transition-state theory on rev-vdW-DF2//r2SCAN+rVV10 predicts that the reaction MoCl5 → MoCl4* + Cl* at a full inhibitor layer of acetylacetone (enol) (bound by Hacac → C5H7O2* + ½ H2; 2.5 per nm²) on bare Ru(0001) (1.57 nm² cell, gas at 10 Pa) (remark: not checked against measurements; from a constrained structure, not a true saddle; its electronic state is in doubt; the inhibitors move aside, over an unknown barrier; the rate leaves out the wait in a deeper state, so may be far too fast; the top may be a constrained point on the way into the layer; with estimated vibrations) has a lg of the reactive collision probability at the surface at 400 °C of -0.3. transition-state theory on optB88-vdW//r2SCAN+rVV10 predicts that the reaction [C5HF6O2]* + Mo(CO)6 → [C5HF6O2]Mo(CO)5* + CO at a full inhibitor layer of hexafluoroacetylacetone (enol) (bound by Hhfac → C5HO2F6* + ½ H2; 2.8 per nm²) on TiN (100), bare (10 Pa gas pressure, 1.78 nm² cell) (remark: not checked against measurements; from a constrained structure, not a true saddle; with estimated vibrations) has a lg of the reactive collision probability at the surface at 250 °C of -49.6.